Computed values

chalcopyrite CaGeN$_2$ (wavelength: 1064) was studied in at 1064 nm, r2SCAN carried to HSE06's gap by Miller's rule, where its maximum phase-matched effective nonlinear coefficient at 1064 nm equals 6.26 pm/V, its d_eff²/n³ for phase-matched SHG at 1064 nm equals 3.48 pm²/V², its powder SHG coefficient at 1064 nm equals 5.75 pm/V and its largest nonlinear optical coefficient d at 1064 nm with all waves polarised in the same direction equals 7.86 pm/V.